Formula  Space group  System  Functional  Remark  Result  experiment
CoCrO4 (cobaltous chromate)  I-4  transition: Néel  r2SCAN linear response, Monte Carlo  -  Néel temperature from linear-response theory 38 K  CoCrO4 (phase not stated): Néel temperature = 14 K
BaTcSbF  P4/nmm  -  r²SCAN  the magnetic order is undecided  net spin moment 0.3 μB/atom  -
ordered chalcopyrite zinc tin diphosphide  -  -  r2SCAN+rVV10  -  net spin moment 0.0 μB/atom  -
strontium chromium vanadium oxide Sr2CrVO6  Fm-3m  -  r2SCAN+rVV10  -  net spin moment 0.0 μB/atom  -
rubidium cobalt fluoride Rb3Co3F14  P-1  -  r2SCAN+U  -  volume per atom 15 Å^3/atom  -
ScAlO3 (scandium orthoaluminate)  P63/mmc  -  r²SCAN  -  heat of formation -3.6 eV atom⁻¹  -
CeCo12B6  R-3m  -  r²SCAN  -  ρ_calc 8.11 g/cm3; energy above the lowest-energy combination of other phases -8 meV per atom; E_coh per atom 5.40 eV atom⁻¹; DOS at E_F 0.47 per eV per atom  -
BaI2 (barium diiodide)  P4/nmm  -  vdW-DF-cx  -  heat of formation -1.8 eV atom⁻¹  BaI2 (Pnma): formation enthalpy = -605 kJ/mol (298 K)
CaNi(OH)6  R3  -  r2SCAN+rVV10  -  ρ_calc 2.90 g/cm3; energy above the lowest-energy combination of other phases 32 meV per atom; E_coh per atom 4.10 eV atom⁻¹  -
Sr3FeO5  P4/mmm  -  r²SCAN  -  volume per atom 14 Å^3/atom  -
Cs2Ra2SbBr3  R-3m  -  r2SCAN+rVV10  -  heat of formation -1.8 eV atom⁻¹  -
Os2WSi  Pnma  -  GGA-PBE  -  heat of formation 0.0 eV atom⁻¹  -